Calculated properties

At the PBEsol on HSE06 geometries level, an O vacancy (charge 0; 3.1 Å into the amorphous Al2O3 from the interface; nearest its centre are Al at 1.6 Å, Al at 1.6 Å and Al at 1.8 Å) in a stack of amorphous HfO₂ on an amorphous Al₂O₃ substrate (remark: atoms' shifts narrowly missed their lab check; one small model of the interface) shows an initial-state shift in the 2p binding energy of one aluminum atom caused by the defect centered 3.2 Å away of -0.01 eV, an initial-state shift in the 2p binding energy of one aluminum atom caused by the defect centered 3.4 Å away of -0.03 eV, an initial-state shift in the 1s binding energy of one oxygen atom caused by the defect centered 3.5 Å away of -0.05 eV and an initial-state shift in the 1s binding energy of one oxygen atom caused by the defect centered 3.6 Å away of 0.05 eV. According to PBEsol on HSE06 geometries, an O vacancy (charge +2; 1.1 Å into the amorphous Al2O3 from the interface at the Ga face (0001) of GaN; nearest its centre are Al at 2.3 Å, Ga at 2.4 Å and O at 2.6 Å) in a stack of Al₂O₃/GaN(0001) (remark: atoms' shifts narrowly missed their lab check; one small model of the interface; the glass has partly ordered; includes a wider rearrangement of the stack) has an initial-state Al 2p core-level shift (CLS) in binding energy due to the defect for a single atom at 3.5 Å from its centre (2nd highest in value of 3 inequivalent sites there) of 0.44 eV, a change in Al 2p binding energy on introducing the defect (initial-state model, single-atom value, highest among 3 kinds of site 3.5 Å from the defect centre) of 0.94 eV, an initial-state shift in the 1s binding energy of one oxygen atom caused by the defect centered 3.5 Å away of 0.86 eV, an initial-state shift in the 2p binding energy of one gallium atom caused by the defect centered 3.5 Å away of 0.65 eV and an initial-state shift in the 1s binding energy of one nitrogen atom caused by the defect centered 3.5 Å away of 0.67 eV. According to PBEsol on HSE06 geometries, an As dangling bond (backed by one As, one Ga and one In) with added F (charge -2; at the interface; nearest its centre are As at 1.4 Å, F at 1.4 Å and O at 2.7 Å) in a stack of Al₂O₃/As-terminated In₀.₅Ga₀.₅As(001) (remark: atoms' shifts narrowly missed their lab check; one small model of the interface; the alloy is an ordered stand-in; the passivant doesn't stay bonded at the defect; the defect has rebonded away from its first site) has an initial-state shift in the 2p binding energy of one aluminum atom caused by the defect centered 3.8 Å away of -0.34 eV, an initial-state shift in the 1s binding energy of one oxygen atom caused by the defect centered 3.8 Å away of -0.79 eV, an initial-state shift in the 1s binding energy of one oxygen atom caused by the defect centered 4.3 Å away of -0.43 eV, an initial-state shift in the 2p binding energy of one aluminum atom caused by the defect centered 4.5 Å away of -0.61 eV, an initial-state shift in the 1s binding energy of one oxygen atom caused by the defect centered 4.6 Å away of -1.18 eV and an initial-state shift in the 2p binding energy of one aluminum atom caused by the defect centered 4.6 Å away of -0.42 eV.